Calculated properties

At the RPBE level, S on the Si site at the (103)[010] symmetric tilt grain boundary in C11b WSi2 (area per solute atom of 1.00 nm²) (remark: not checked against measurements) shows an E_seg,min (from a substitutional site in bulk WSi2, negative if bound) of -0.83 eV.